First-principles data

Task: estimate the vdW-DF2 result for BaAg2SiTe3Se (Cm, monoclinic).
Answer: volume 34.3 Å³/atom

Q: What does MACE-MPA-0 (machine-learned potential) give for MnFeNi10 (C2/m, monoclinic)?
A: The energy of formation is -0.07 eV/atom.

Q: What does HSE06+D3(BJ) give for TiSn3S6Te2 (P3m1, trigonal)?
A: The theoretical band gap is 0.00 eV.

Task: estimate the DFT (r2SCAN) result for SnCo3Ge2 (P6/mmm, hexagonal).
Answer: volume 14.3 Å³/atom

Task: estimate the DFT (r2SCAN) result for NaLiRaSnSe4 (I-4) (+2.4% uniaxial strain along [001]).
Answer: lowest optical phonon at the zone centre (negative if imaginary) 56.03 cm⁻¹, mean electronic relative permittivity 4.920, long-wavelength refractive index (mean over directions) 2.218 and birefringence (extraordinary less ordinary index) -0.005

Task: estimate the DFT-PBEsol result for MgHg4SeTe4 (Imm2, orthorhombic) (P = 4 GPa).
Answer: theoretical band gap 0.00 eV

Q: What does DFT-PBEsol give for HfZr3Pd6Ag2 (I4mm, tetragonal)?
A: The theoretical band gap is 0.00 eV.

Task: estimate the DFT-PBEsol result for K2LiIrCl6 (I4/m, tetragonal).
Answer: shear modulus (Hill average) 9.75 GPa, Young's modulus (Hill average) 26.14 GPa, elastic constant C11 46.68 GPa, elastic constant C12 18.32 GPa and elastic constant C13 20.90 GPa

Q: What does DFT (r2SCAN) give for YCuP (P-62m, hexagonal)?
A: The density is 5.868 g/cm³, the mean distance to the nearest neighbour is 2.630 Å, the lattice constant a is 6.827 Å, the lattice constant c is 3.859 Å and the mean distance from the Cu site to its 12 nearest neighbours is 2.869 Å.

Task: estimate the DFT (LDA) result for AgAl4 (R-3m, rhombohedral).
Answer: volume 15.9 Å³/atom

Q: What does EV93 give for Cs2AuCl (Fm-3m, cubic)?
A: The hole mass (harmonic mean over directions) is 2.501 m_e.

Task: estimate the DFT (LDA) result for Hf2N2S (I4/mmm, tetragonal).
Answer: volume 19.3 Å³/atom